| Compound | Space group | Case | Method | Remark | Result | experiment |
|---|---|---|---|---|---|---|
| NiSc3Si3 | C2/m | - | r²SCAN+rVV10 | - | E_surf for the lowest-energy termination of the most easily formed face 1.45 J m⁻²; electron work function for the energetically most favorable surface orientation and termination 3.10 eV | - |
| Sc3BiTe2 | R-3m | (01-12) facet | RPBE | - | adsorption energy of atomic hydrogen at the GGA-RPBE level -0.66 eV | - |
| Gd3Mo6SbO24 | P1 | - | r²SCAN | - | bulk modulus K 61 GPa | - |
| BiPd2Sc5 | I4/mcm | point defect V_{Pd}×, palladium chemical potential at its upper limit | r²SCAN | - | ΔEf 2.7 eV | - |
| Al4RhBa | Pmma | - | r²SCAN | - | V/N 22 A^3/atom | - |
| WGa16Te8Se31 | Cm | (20-1) facet | r²SCAN | may be polar | surface energy γ 0.2 J m⁻² | - |
| RhPtCa2O6 | P2_1/c | - | r²SCAN | the magnetic order is undecided | net magnetization 0.0 Bohr magnetons per atom | - |
| Ga4MnLi3 | I4/mmm | (116) facet | r²SCAN | perhaps lowered by a distortion | surface energy γ 0.8 J m⁻² | - |
| MgGeSb2 | I-42d | Ga on Ge's site | a hydrogen-like model (on r²SCAN+rVV10's band mass) | a hydrogen-like estimate | acceptor level above the VBM 0.02 eV; energy separation between the deepest defect level and the nearest band edge 0.02 eV | - |
| GaNi4La2Si3 | P-4m2 | - | r²SCAN | - | V/N 16 A^3/atom | - |
| Lu5Se2S5 | C2/m | - | r²SCAN | - | ΔHf -2.2 eV per atom | - |
| SnCd2GeAs4 | I-4 | - | r²SCAN+rVV10 | - | elongation of the Wulff shape 1; Wulff shape flatness 1.01; largest {hkl} Wulff area fraction 33 %; area-weighted mean surface energy from the Wulff construction 0.73 J m⁻²; E_form (5 nm NP) -0.004 eV per atom; equilibrium morphology sphericity 0.96 | - |
| Zn4SeS3 | R3m | - | r²SCAN | no self-trapped carrier was found | stabilisation energy of the self-trapped hole relative to the delocalised hole 0.00 eV | - |
| HgAg2GeSeS3 | Cm | - | r²SCAN+rVV10 | - | mass density 5.90 g/cm3; formation energy with respect to competing phases 22 meV/atom; cohesive energy (E_coh) 3.15 eV per atom | - |
| Hf2ON2 | P1 | - | r²SCAN+rVV10 | - | shear elastic modulus 109 GPa; tensile modulus 282 GPa | - |
| IrBaAs2 | Cmcm | (001) facet | r²SCAN+rVV10 | - | surface energy γ 0.9 J m⁻² | - |
| omega-phase titanium | - | - | r²SCAN | - | mass density 4.64 g/cm3; formation energy with respect to competing phases -1 meV/atom; cohesive energy (E_coh) 4.69 eV per atom; DOS(EF) 0.72 per eV per atom | Ti (P63/mmc): cohesive energy = 473 kJ/mol (heat of atomization); Ti (α (hcp), P63/mmc): density = 4.54 g/cm³ (293 K) |
| Pd3Pb2Te | Cmcm | - | r²SCAN | - | bulk modulus K 93 GPa | - |
| Cd3HgAs2Br2 | Pmma | - | r²SCAN | - | mass density 5.69 g/cm3; formation energy with respect to competing phases 6 meV/atom; cohesive energy (E_coh) 2.00 eV per atom | - |
| Sn2ZnBeAs4 | I-4 | - | r²SCAN | - | V/N 24 A^3/atom | - |
| Cd2Ge2As3P | C2 | - | HSE | - | theoretical Eg 0.8 eV | - |
| ZnCu2SiSe2S2 | C2 | - | HSE | - | V/N 20 A^3/atom | - |
| CrSnP2O8 | P2_1/m | - | r²SCAN+U | - | shear elastic modulus 36 GPa; tensile modulus 84 GPa | - |
| NaSb | P2_1/c | - | G0W0 with spin-orbit coupling | - | theoretical Eg 1.1 eV | band gap = 0.82 eV |